Simulation summary

| compound | method | result |
|---|---|---|
| oxygen on Al(111) at -3% strain | HSE06 (VASP, free layers: 2, k points: 12, layers: 4) | E_ads(O) at 1/4 ML -4.35 eV; E_ads(O) from 1/4 to 1/2 ML -4.40 eV; differential adsorption energy of oxygen on going from 1/2 to 1 monolayer -4.79 eV; work function at 1/4 ML relative to the clean surface 0.01 eV |
| atomic oxygen on the Ni monolayer supported on Co(0001) | PET-MAD (a learned potential) | E_ads(O) at 1/4 ML -3.44 eV; E_ads(O) from 1/4 to 1/2 ML -2.42 eV; differential adsorption energy of oxygen on going from 1/2 to 1 monolayer -0.591 eV; O–surface stretching frequency at 1/4 ML 552 cm^-1 |
| a-Co₀.₅₀Si₀.₅₀/Si (contact sample 2, dopant: P_Si, plane 3, site 3, NN: 4 Si) | r2SCAN (our DFT code, unrelaxed) | impurity segregation energy from the bulk -0.614 eV; electron SBH shift -0.642 eV |
| Σ = 19 (116) iridium grain boundary | LDA (SIESTA, unrelaxed, basis: double-ζ polarised) | specific resistance γR 0.5533 fΩ m² |
| oxygen adsorbed on Cu(111) strained by +2% | the mean of r2SCAN and BEEF-vdW | E_ads(O) at 1/4 ML -1.64 eV; E_ads(O) from 1/4 to 1/2 ML -0.394 eV; differential adsorption energy of oxygen on going from 1/2 to 1 monolayer 1.01 eV; work function at 1/4 ML relative to the clean surface 1.01 eV; O–surface stretching frequency at 1/4 ML 439 cm^-1; layer inversion energy for the two outermost layers under adsorbed oxygen 0.00 eV/atom |
| a Σ3(111) grain boundary in Co with N for its tight atom, in a 4-fold cell | r2SCAN meta-GGA | energy of segregation per defect 0.819 eV; grain boundary excess energy 0.764 J/m²; grain boundary excess volume 0.537 Å; specific resistance γR 0.9001 fΩ m² |
| reaction in which BCl inserts into the bond between H₃C and SiH₃ | MP2 (PySCF) | ΔE‡ for insertion 87.23 kJ mol⁻¹; ΔE of reaction -259.09 kJ mol⁻¹; S–T gap of the attacking species 217.95 kJ mol⁻¹ |
| Σ13(510) grain boundary in Cu with S in hole 1 and O in hole 2 and its roomy atom taken out and its tight atom taken out | PET-MAD (a learned potential) | energy of segregation per defect -0.827 eV; grain boundary excess volume 1.29 Å |
| a (20-21) grain boundary in Ru with O in hole 1 | r2SCAN meta-GGA | grain boundary excess volume 0.386 Å; specific resistance γR 0.8229 fΩ m² |
| O2 on Be(0001) at -4.8% strain, bare | the mean of r2SCAN and BEEF-vdW | O₂ dissociation barrier 0.13 eV; adsorption energy of dissociatively adsorbed O₂ -7.72 eV; electron work function prior to the arrival of O₂ 5.45 eV |
| Si⁰–Si²⁺–O diffusion pathway for carbon at the interface between (001) silicon and SiO₂ (model A, entry 55: Si–Si = 2.37 Å, Si–O–Si = 148°) subjected to -6.0% strain | PET-MAD (a learned potential) | reaction energy ΔE for the diffusion step 1.87 eV; migration barrier Em 3.13 eV |
| Pt migration along the O-Si⁴⁺-O path in amorphous SiO₂ (model C, around site 60, Si-O-Si angles 131° and 129°) | PET-MAD (a learned potential) | formation energy E_f relative to the atom in bulk crystalline Si 3.51 eV; migration barrier Em 2.72 eV |
| Σ5 (310) boundary in molybdenum | r2SCAN (CP2K, on a learned potential's structure) | specific resistance γR 0.6353 fΩ m² |
| Ge hopping along Si³⁺-O-Ge(for Si⁴⁺) at a Si(110)/SiO2 interface, model A (across 1: Si-O-Si 125°) at -0.1% strain | HSE06 hybrid DFT | formation energy E_f relative to the atom in bulk crystalline Si 4.04 eV; reaction energy ΔE for the diffusion step -1.32 eV |
| Si₀.₅Ge₀.₅ contacted by amorphous Ti₀.₅₀(Si,Ge)0.50 (sample 6) with P in place of Ge at site 3 of plane 4 (neighboring atoms: 1 Ge, 3 Si) | PET-MAD (a learned potential, unrelaxed) | impurity segregation energy from the bulk -0.128 eV |
| H diffusion hop along the Zn–Si³⁺–O path with Zn on the Si⁰ site in Si(110)/SiO₂ interface model H (entry 52, d(Si–Si) = 2.31 Å, ∠Si–O–Si = 146°) at strain ε = +1.0% and charge q = -1 | r2SCAN (VASP, relaxed) | energy of formation relative to the atom in the silicon crystal and an identically charged host -2.50 eV; reaction energy ΔE for the diffusion step 1.40 eV |
| a-Co₀.₅₀Si₀.₅₀/Si (contact sample 3, dopant: Ga_Si, plane 3, site 1, NN: 4 Si) | a tunnelling model on HSE06 (our DFT code, unrelaxed) | decimal logarithm of the specific contact resistivity in ohm cm² -9.27 |
| Ru (112̄3) grain boundary with F at interstitial site 2 | PET-MAD (a learned potential) | energy of segregation per defect -1.88 eV; grain boundary excess energy 0.531 J/m²; grain boundary excess volume 0.505 Å |
| Ga for Si in plane 3 (site 1, with 2 Ge and 2 Si as neighbours) at a contact of amorphous Ti0.50(Si,Ge)0.50 on Si0.5Ge0.5, sample 3 | r2SCAN (VASP, relaxed) | impurity segregation energy from the bulk -0.374 eV; electron SBH shift 0.260 eV; V_doped − V_undoped -4.83 Å3 |
| oxygen on a monolayer of Mg on Cd on Mg(0001) at -0.5% strain | PET-MAD (a learned potential) | E_ads(O) at 1/4 ML -5.38 eV; E_ads(O) from 1/4 to 1/2 ML -5.62 eV; differential adsorption energy of oxygen on going from 1/2 to 1 monolayer -5.84 eV; O–surface stretching frequency at 1/4 ML 146 cm^-1 |
| Sb for Si in plane 2 (site 4, with 4 Si as neighbours) at a contact of amorphous Pt0.50Si0.50 on Si, sample 2 | a tunnelling model on HSE06 with spin–orbit coupling | decimal logarithm of the specific contact resistivity in ohm cm² -8.89 |
| Si hopping along O-Sn(for Si⁴⁺)-O at a Si(110)/SiO2 interface, model B (around 9: Si-O-Si 130° and 122°) | r2SCAN (VASP, relaxed) | formation energy E_f relative to the atom in bulk crystalline Si -1.07 eV; reaction energy ΔE for the diffusion step 1.35 eV |
| (110) twist boundary (Σ = 3) of molybdenum with S occupying the spacious Mo site | PET-MAD (a learned potential) | energy of segregation per defect -0.946 eV; grain boundary excess energy -0.0657 J/m²; grain boundary excess volume 0.599 Å |
| oxygen on a monolayer of Ir on Ir on Os(0001) at +2% strain | r2SCAN (VASP, four layers) | E_ads(O) at 1/4 ML -2.08 eV; O–surface stretching frequency at 1/4 ML 471 cm^-1 |
| substitutional In on Si site 2 (1 Ti and 3 Si neighbors) in layer 1 of the a-Ti₀.₅₀Si₀.₅₀/Si interface (sample 25) | a tunnelling model on r2SCAN (VASP, relaxed, spin orbit: False) | decimal logarithm of the specific contact resistivity in ohm cm² -8.78 |
| S_Si defect with 4 Ti and 3 Si in its coordination shell at site 6 in plane 1 of the Si/a-Ti₀.₅₀Si₀.₅₀ junction (wide sample 1) | r2SCAN (VASP, unrelaxed) | impurity segregation energy from the bulk -0.809 eV; electron SBH shift -0.0841 eV |
| Li hopping along O-Si⁴⁺-O at a Si(001)/SiO2 interface, model A (around 4: Si-O-Si 126° and 162°) | HSE06 hybrid DFT | formation energy E_f relative to the atom in bulk crystalline Si -1.36 eV; migration barrier Em 0.857 eV |
| Si migration along Si³⁺–O–Si⁴⁺ at the Si(110)/SiO₂ interface (model D, crossing 3, Si–O–Si angle 125°) | PET-MAD (a learned potential) | reaction energy ΔE for the diffusion step 0.599 eV; migration barrier Em 1.27 eV |
| Sb for Si in plane 4 (site 1, with 2 Ge and 2 Si as neighbours) at a contact of amorphous Ti0.50(Si,Ge)0.50 on Si0.5Ge0.5, sample 1 | PET-MAD (a learned potential, unrelaxed) | impurity segregation energy from the bulk 0.144 eV |
| amorphous SiO₂ network strained by -1.0%, with one oxygen atom missing and boron diffusing along Si³⁺-Ge-O (substitutional Ge at the second Si³⁺ site, entry #6, Si-Si = 2.32 Å, Si-O-Si = 155°) | PET-MAD (a learned potential) | reaction energy ΔE for the diffusion step -0.726 eV; migration barrier Em 1.31 eV |
| Si hopping along C(for Si²⁺)-O-Hf(for Si⁴⁺) at a Si(110)/SiO2 interface, model D (across 18: Si-O-Si 140°) | PET-MAD (a learned potential) | formation energy E_f relative to the atom in bulk crystalline Si 1.65 eV; reaction energy ΔE for the diffusion step 0.432 eV |
| oxygen on Pt_ML/Ir(111) exposed to 1000 L O₂ at 350 K | the mean of r2SCAN and BEEF-vdW | incremental adsorption energy per atom for the last O atoms -0.636 eV; average oxygen chemisorption energy -0.567 eV |